Simulation summary

Within RPBE on r2SCAN+rVV10 geometries, a slab of Pca2_1 Hf0.5Zr0.5O2(111) in contact on both sides with the (111) surface of short-circuited rhodium electrodes (6 cation planes thick, ordered alloy, fcc Rh strained to fit the film, abrupt single-domain model, polarization counted from cubic fluorite, with 1 O added for each outermost cation at its top interface) (remark: not checked against measurements; such voltages were far off in lab checks, mostly with the wrong sign) is found to have a built-in voltage (ΦBn,top − ΦBn,bottom)/q at D = 0 of 0.60 V.

a ferroelectric Pca2_1 Hf0.5Zr0.5O2(001) film sandwiched between Mo(110) electrodes under short-circuit conditions (8 cation planes thick, ordered alloy, bcc Mo strained to fit the film, abrupt single-domain model, polarization counted from cubic fluorite, with Sc in place of all the outermost cations and 1/2 O removed for each outermost cation at its top interface) was studied in TASK on r2SCAN+rVV10 geometries (remark: not checked against measurements; such voltages were far off in lab checks, mostly with the wrong sign), where its built-in voltage (ΦBn,top − ΦBn,bottom)/q at D = 0 equals 0.20 V.

a shorted capacitor of polar (Pca21) Hf0.5Zr0.5O2 (001) between Ti-ended TiN(111) electrodes (8 cation planes thick, ordered alloy, rock-salt TiN strained to fit the film, single domain, polarization counted from cubic fluorite, with Ga in place of all the outermost cations and 1/2 O removed for each outermost cation at its top interface) was studied in RPBE on r2SCAN+rVV10 geometries (remark: not checked against measurements; an interface reacted; such voltages were far off in lab checks, mostly with the wrong sign), where its built-in voltage (ΦBn,top − ΦBn,bottom)/q at D = 0 equals 1.30 V.

Within RPBE on r2SCAN+rVV10 geometries, a shorted capacitor of polar (Pca21) Hf0.5Zr0.5O2 (111) between Pt(111) electrodes (6 cation planes thick, ordered alloy, fcc Pt strained to fit the film, abrupt single-domain model, polarization counted from cubic fluorite, with Y in place of all the outermost cations and 1/2 O removed for each outermost cation at its top interface) (remark: not checked against measurements; an electrode reconstructed; such voltages were far off in lab checks, mostly with the wrong sign) is found to have a built-in voltage (ΦBn,top − ΦBn,bottom)/q at D = 0 of 0.71 V.

Within LDA on r2SCAN+rVV10 geometries, a shorted capacitor of polar (Pca21) Hf0.5Zr0.5O2 (001) between O-ended IrO2(100) electrodes (8 cation planes thick, ordered alloy, rutile IrO2 strained to fit the film, abrupt single-domain model, polarization counted from cubic fluorite, with 1/2 O added and 1/2 H added for each outermost cation at its top interface) (remark: not checked against measurements; sensitive to spin; such voltages were far off in lab checks, mostly with the wrong sign) is found to have a built-in voltage (ΦBn,top − ΦBn,bottom)/q at D = 0 of 1.42 V.

a wurtzite Al0.67Sc0.33N(0001) film sandwiched between Ti-terminated TiN(111) electrodes under short-circuit conditions (8 cation planes thick, ordered alloy with zigzag chains of the rarer cation, rock-salt TiN strained to fit the film, abrupt single-domain model, with Nb in place of the metal of the electrode's first plane at its top interface) was studied in RPBE on r2SCAN+rVV10 geometries (remark: not checked against measurements; the electrode is strained by up to 5.6%; such voltages were far off in lab checks, mostly with the wrong sign), where its built-in voltage (ΦBn,top − ΦBn,bottom)/q at D = 0 equals -0.03 V.